Simulation summary

According to r2SCAN+rVV10, Pb2PtSn3O12 [#65] has a formation energy of -1.41 eV/atom.

At the r2SCAN meta-GGA level, Mo6Os7Ir2N3 [Pmm2] shows a formation energy of -0.26 eV/atom.